Computed values

r²SCAN gives R3m InGaZnO4 with B substituted for 6.25% of the Ga atoms (7.7×10²⁰ cm⁻³) (crystal with Ga and Zn in separate layers, periodic array of neutral dopants, at the undoped r2SCAN lattice, a competing form, site symmetry 3m) (remark: not checked against measurements) an energy relative to the preferred form with site symmetry m of 0.30 eV, a mean nearest-neighbor distance of B of 1.779 Å, a shortest nearest-neighbor distance of B of 1.501 Å, a longest nearest-neighbor distance of B of 2.749 Å and a displacement of B from the lattice site of 0.48 Å. r²SCAN predicts that MgZnO2 (Pmc21) with Hf on 12.5% of the Mg sites (2.6×10²¹ cm⁻³) (ordered alloy, periodic array of neutral dopants, at the undoped r2SCAN lattice, a competing form, site symmetry m) (remark: not checked against measurements) has an energy relative to the preferred form with site symmetry m of 0.30 eV, a mean nearest-neighbor distance of Hf of 1.961 Å, a shortest nearest-neighbor distance of Hf of 1.959 Å, a longest nearest-neighbor distance of Hf of 1.962 Å and a displacement of Hf from the lattice site of 0.09 Å. r²SCAN predicts that β-Ga2O3 (C2/m) with P on 8.33% of the Ga sites (3.2×10²¹ cm⁻³) (periodic array of neutral dopants, site beside 4 O, at the undoped r2SCAN lattice, second-lowest competing form, site symmetry m) (remark: not checked against measurements) has an energy relative to the preferred form with site symmetry m of 1.11 eV, a mean nearest-neighbor distance of P of 1.560 Å, a shortest nearest-neighbor distance of P of 1.552 Å, a longest nearest-neighbor distance of P of 1.566 Å and a displacement of P from the lattice site of 0.04 Å. r²SCAN gives the P42/mnm phase of SnO2 in which selenium substitutes for 1.04% of the oxygen atoms (5.7×10²⁰ dopants per cm³) (periodic array of neutral dopants, at the undoped r2SCAN lattice, a competing form, site symmetry mm2) (remark: not checked against measurements) an energy relative to the preferred form with site symmetry m of 0.18 eV, a mean nearest-neighbor distance of Se of 2.373 Å, a shortest nearest-neighbor distance of Se of 2.344 Å, a longest nearest-neighbor distance of Se of 2.387 Å and a displacement of Se from the lattice site of 0.09 Å.